Simulation summary

Within r²SCAN, Hf3OsCu2(10-12) (space group P-3m1) is found to have a surface energy σ of 2.0 J m⁻².

Within r²SCAN, HgZnSi2As4 (space group I-4) is found to have a crystal density of 5.69 g/cc, a decomposition energy ΔEd (compound minus competing phases) of 26 meV per atom and a cohesive energy (E_coh) of 2.99 eV/atom.